An O atom (bonded to 1 In, 1 Ga and 1 Zn at 1.83 to 2.07 Å) in melt-quenched amorphous InGaZnO4 (quench rate 3 K/ps) (sample 8, generated by quenching, no defect introduced) was studied in r2SCAN with semicore states (remark: such values missed their lab check; a learned potential made the glass; the sign means little, as η is near 1), where its ¹⁷O quadrupole coupling constant (C_Q) equals 2.98 MHz.